pristine copper (100) surface, one impact of a neutral 25 eV Ar atom, launched straight down at a 0 K slab, toward a spot 0.1 Å from the highest Cu atom, on a line 0.10 Å from a top Cu and 1.69 Å from another Cu 1.8 Å below the top, depths counted down from the highest host atom, negative values lying above it by r2SCAN molecular dynamics (remark: one trajectory, not a mean) → instantaneous separation r between the projectile and its nearest neighbour at 1.2 fs 3.97 Å, instantaneous separation r between the projectile and its nearest neighbour at 7.1 fs 3.32 Å, instantaneous separation r between the projectile and its nearest neighbour at 13 fs 2.67 Å, instantaneous separation r between the projectile and its nearest neighbour at 19 fs 2.03 Å, instantaneous separation r between the projectile and its nearest neighbour at 25.5 fs 1.44 Å, instantaneous separation r between the projectile and its nearest neighbour at 27 fs 1.38 Å
Si(111)-H (one H per top Si atom) with F substituted for H at 5.2 nm⁻², one impact of a neutral 50 eV Ar atom, normal incidence, impact parameters 1.28 Å to F (1.6 Å above the surface) and 1.25 Å to Si (0.1 Å below), slab at 0 K, depth measured from the topmost host atom, positive inward by r2SCAN molecular dynamics (remark: one trajectory, not a mean) → instantaneous separation r between the projectile and its nearest neighbour at 0.8 fs 3.24 Å, instantaneous separation r between the projectile and its nearest neighbour at 5 fs 2.65 Å, instantaneous separation r between the projectile and its nearest neighbour at 9.2 fs 2.12 Å, instantaneous separation r between the projectile and its nearest neighbour at 13.4 fs 1.71 Å, instantaneous separation r between the projectile and its nearest neighbour at 17.8 fs 1.66 Å, instantaneous separation r between the projectile and its nearest neighbour at 22.5 fs 2.08 Å